compound	symmetry	functional	remark	mixing enthalpy with respect to F-43m BeS and F-43m CuS [meV atom⁻¹]
tetragonal BeCuS₂	P-4m2	r2SCAN	doubtful: the cell and its end members may not have kept one structure	57.80